Computed values

At the r2SCAN+rVV10 level, PtAuTe$_4$ (P$\bar{3}$m1) shows a plasma frequency anisotropy ω$_p$,mid/ω$_p$,max along the principal axes of 1, a solar absorptivity of a planar surface of 24 %, a luminous transmittance in daylight (10 nm film) of 24 %, a plasmonic figure of merit −ε′/ε″ at 633 nm of 1.38, a reflectance (633 nm) of 81 % and a 633 nm reflectivity contrast between light polarizations of 3 points.